{"compound": "NbMoN₂", "space_group": "No. 8", "system": "+2% biaxial strain parallel to (001)", "method": "revPBE", "computed band gap [eV]": 0.00}
{"compound": "BaSrHf₂O₆", "space_group": "No. 225", "system": "-3.6% (001) biaxial strain, out-of-plane dimension fixed", "method": "WC", "computed band gap [eV]": 3.55}